## c-diindium trioxide, Al-Al pair (Al_In–Al_In), charge +1, spin 1/2, on the In site with 6 O at a mean 2.18 Å and the In site with 6 O at a mean 2.19 Å, about C1 symmetry, nucleus: In with 6 O at 2.13 to 2.25 Å, 3.88 Å from the atom with the most spin
PBEsol on HSE06 geometries results
quadrupole coupling eQVzz/h of ¹¹⁵In: -90.0 MHz
net spin on the atom (in its Voronoi cell): 0.001 electrons